Compound & Space group & System & Theory & Remark & Result \\
\hline
one Mo adatom on free-standing monolayer 1H-MoS$_2$ with three vacant S columns around one ring & - & adsorbed state, 75-atom supercell of the sheet & HSE06+rVV10 on r2SCAN+rVV10 geometries & - & HOMO energy relative to the vacuum level on the atom's side -5.91 eV; LUMO energy relative to the vacuum level on the atom's side -4.75 eV \\
cubic tantalum & No. 229 & B$_{Ta}$ center & DFT-r2SCAN & - & ΔV$_{rel}$, 216-site supercell -8.5 Å³; minimum interatomic distance between the defect atom and Ta 2.51 Å; off-center displacement of the B defect atom 0.61 Å; Bader charge on the B point-defect atom -1.24 e \\
a-HfO$_2$/a-SiO$_2$ capacitor with TiN(001) top and bottom electrodes and an extra 1.7 O atoms per nm² & - & Ti atom (bonded to 1 C at 1.87 Å and 5 N at 2.11 to 2.35 Å; bonded to the added C; in the electrode's outer plane against the amorphous HfO2) at C on O's site (2.1 Å into the amorphous HfO2 from the electrode's outer plane) in a stack & LAK ΔSCF on r2SCAN geometries & atoms' shifts narrowly missed their lab check; one small model of the interface; includes a wider rearrangement of the stack & E$_B$(Ti 2p3/2) relative to E$_F$, calibrated to one measured peak 455.13 eV; Ti 2p CLS vs. the average BE in the defect-free electrode interior 0.13 eV \\
pristine Ru(0001) & - & (1-ethyl-1,4-cyclohexadiene)(ethylbenzene)ruthenium adsorbed on a full inhibitor layer of pyridine (bound by pyridine → pyridine*; 2.5 per nm²), 1.57 nm² slab cell, gas phase at 10 Pa & transition-state theory on r2SCAN+rVV10 & not checked against measurements; with estimated vibrations & log10(θ) at adsorption-desorption equilibrium for the intact molecule, 250 °C, reactions ignored -5.9 \\
HCl-mediated Ga–Sb bond scission in the GaSb model cluster Ga(OH)$_2$(H$_2$O)-SbH$_2$ in water & - & microsolvated by 3 additional H2O, c(preassociated etchant) = 1 mol/L, entering ligand first adds to the metal center & ωB97M-V/SMD//B3LYP-D4 & this method missed its lab check; the metal has fewer neighbors than in many solids, so may react far more easily than its film; the metal may hold too few waters; ωB97M-V's barriers on metals are below measured ones & ΔG‡ at 25 °C (maximum rise in G from the reactants or any prior minimum) 101.2 kJ mol⁻¹; log10 k (Eyring, per bond, k in s⁻¹, 25 °C, 1 M preassociated etchant) -4.9 \\
In-Ga-Zn oxide (amorphous, 10:1:1 metal atomic ratio) & - & O atom (bonded to 3 In and 1 Ga at 2.01 to 2.20 Å), melt-quench model no. 3, without defects & r2SCAN with semicore states & such values missed their lab check; a learned potential made the glass & ¹⁷O quadrupolar coupling constant C_Q -1.92 MHz \\
CHCCHC adsorbed on Ir(211) & - & - & RPBE//rev-vdW-DF2 & the same calculation in rev-vdW-DF2 missed its lab check & formation energy w.r.t. CH$_4$(g) + H$_2$(g) 5.44 eV \\
gaseous AsMe2(NH2) & - & - & PBE0-D3(BJ) & - & permanent dipole moment 1.44 D; E$_{HOMO}$ -6.79 eV; theoretical HOMO-LUMO separation 6.55 eV; ZPVE 262.0 kJ mol⁻¹; standard molar entropy at 298 K 346 J/(mol K); harmonic IR peak position of the most intense band 582 1/cm \\
gas-phase reaction SnMe3(O2CH) → SnHMe3 + CO2 & - & - & r2SCAN-D4//PBE0-D3(BJ) & not checked against measurements & ΔrH(298 K) 50.2 kJ mol⁻¹ \\
Cr3Si-type HgZr$_3$ & - & r2SCAN-optimized geometry & LAK & - & average Fermi velocity 3.97 ×10⁵ m/s \\
wurtzite GaN with 2.08% Li and 4.17% Si on the cation sublattice & - & cell and ions relaxed to zero stress, one Ga$_{45}$Si$_2$LiN$_{48}$ SQS cell, single ferroelectric domain & DFT-HSE06 & not checked against measurements & elastic modulus C11 363 GPa; elastic modulus C12 131 GPa; elastic modulus C13 95 GPa; elastic modulus C33 394 GPa; elastic modulus C44 100 GPa \\
Hf(NEtMe)4 adsorbed on bare Ge(100), with buckled dimers (p(2×2)) & - & intact molecule, surface coverage 0.39 nm^-2 & HSE06-D3//r2SCAN+rVV10 & the same calculation in r2SCAN+rVV10 missed its lab check & energy of adsorption, negative when adsorption is favorable -2.80 eV \\
zinc-blende aluminum arsenide & - & Fe$_{i}$ center & DFT-HSE06 & a lower state may be missing; this method missed its lab check & most positive stable charge state 2 e; q$_{min}$ (lowest stable charge state) 0.00 e \\
random hcp Ru0.833Mo0.167 alloy & - & - & DFT-r2SCAN & - & a-axis lattice parameter 2.725 Å; lattice constant c 4.302 Å; average Mo-Mo nearest-neighbor distance 2.771 Å; mean Mo-Ru bond length 2.696 Å; average Ru-Ru nearest-neighbor distance 2.692 Å \\
amorphous InGaZnO$_4$ generated with a cooling rate of 3 K/ps & - & O atom (neighbours Ga at 1.83 Å (which has 4 O), Zn at 1.89 Å (3 O), Zn at 1.97 Å (4 O); 2.54 Å from the defect) at an O vacancy holding one H (charge -1; as H on metal; the missing O was bonded to 1 Ga and 2 Zn; nearest metals Ga at 1.8 Å, Zn at 2.0 Å, Zn at 2.7 Å, Ga at 3.0 Å and Ga at 3.3 Å) & r2SCAN ΔSCF & not checked against measurements; a learned potential made the glass; metals trap two of the electrons, and in HSE06 such forms are almost never as stable as charge +1; includes a lasting rearrangement of the glass; without the cell's charged background, about 0.2 eV higher per unit of positive charge & XPS chemical shift ΔE$_b$ of the O 1s level relative to its mean in the defect-free film -0.41 eV \\
zinc blende Al0.75Sc0.25N with P on 8.33% of the anion sites & - & stress-free, one quasi-random Al36Sc12P4N44 cell & HSE06 on r2SCAN+rVV10 geometries & this method missed its lab check & theoretical band gap E$_g$ (counting any defect levels) 2.7 eV \\
the gas-phase dissociative ionization e⁻ + Rh(CO)(NO) → Rh(NO)⁺ + CO + 2 e⁻ & - & - & r2SCAN-D4//ωB97X-D3(BJ) & not checked against measurements & thermodynamic threshold (T = 0 K) 10.42 eV \\
a-GaZnO (Ga:Zn = 1:5) & - & Zn atom (bonded to 4 O; to 3 O without the defect; 2.67 Å from the defect) at an O vacancy (charge +2; the missing O was bonded to 1 Ga and 2 Zn; nearest metals Zn at 2.3 Å, Zn at 2.6 Å, Zn at 2.7 Å, Zn at 2.7 Å and Ga at 3.1 Å) & LAK on r2SCAN geometries & such values missed their lab check; a learned potential made the glass; includes a lasting rearrangement of the glass & ⁶⁷Zn C_Q 25.7 MHz \\
O interstitial in 3:1:2 (In:Ga:Zn) amorphous In-Ga-Zn oxide & - & site whose q = 0 optimized structure is a peroxide, cation distances 2.12 and 2.20 Å (both In) for one O, 2.03 Å (Zn), 2.19 Å (In) and 2.27 Å (In) for the other & DFT-r2SCAN & a learned potential made the glass; not checked against measurements, and a related check on crystals missed; a single hole may be bound too weakly; one site in one model & E$_{CBM}$ - E(0/-) 0.87 eV; E$_{CBM}$ - E(-/2-) 0.50 eV; E(0/-) - E$_{VBM}$ 0.30 eV; E(-/2-) - E$_{VBM}$ 0.68 eV \\
surface reaction AlH* ⟶ Al* + H* on the Al/Rh-terminated RhAl(110) slab & - & - & harmonic transition-state theory on r2SCAN+rVV10//rev-vdW-DF2 & the same calculation in rev-vdW-DF2 missed its lab check on barriers & decadic logarithm of the forward rate coefficient in s⁻¹ at 200 °C 9.5; decadic logarithm of the forward rate coefficient in s⁻¹ at 300 °C 10.2; decadic logarithm of the forward rate coefficient in s⁻¹ at 400 °C 10.6; log10(k$_{rev}$/s⁻¹) at 300 °C, per site at unit coverages 9.9 \\
Al in place of one N atom 4.8 Å below the N-terminated ε-TaN(10-11) surface & - & - & rev-vdW-DF2 & - & Al height above the topmost atoms of the clean surface -4.61 Å; Al displacement from the ideal lattice site 0.36 Å; r(Al–nearest Ta) 2.31 Å; r(Al–nearest N) 2.64 Å; Bader charge on Al 1.16 e; greatest distance moved by a host atom 0.42 Å \\
near-interface N dangling bond back-bonded to three Ga atoms in HfO$_2$/GaN(0001) & - & 1.1 Å into the GaN from interface 2, the N face, (000-1), of GaN against HfO2, total charge 0, reaction: N• + H2 → N-H + H & RPBE & one path at one site in one model; the released atom ends up bonded, not free; no saddle lies above both ends; not checked against measurements & TS energy referenced to the separated reactants, neutral dangling bond and gas-phase H$_2$ 1.16 eV \\
polar orthorhombic (space group No. 29) HfO$_2$ co-substituted with La (6.25% of cation sites) and Sc (6.25% of cation sites) plus compensating O-site vacancies (3.12% of O sites) & - & zero stress, single Hf$_{28}$La$_2$Sc$_2$O$_{62}$ SQS, single domain, axis 1 ∥ long axis, axis 3 ∥ P (fluorite reference) & DFT-PBEsol & not checked against measurements & elastic modulus C11 341 GPa; elastic modulus C22 346 GPa; elastic modulus C33 354 GPa; elastic modulus C23 116 GPa; elastic modulus C13 107 GPa; elastic modulus C12 133 GPa \\
Hf-terminated CrB-type HfAl(010) with a flat, clean surface & - & cut with its top layer 1.00 Å above the next (Al) layer, primitive surface cell & DFT-r2SCAN & - & Δd$_{12}$ -22.9 % \\